With CCSD(T)//ωB97X-D3(BJ), we obtain for the gas-phase dissociative ionization e⁻ + SiMe3(O2CH) → SiMe3⁺ + O2CH + 2 e⁻ (remark: not checked against measurements) a thermochemical threshold at 0 K of 11.77 eV.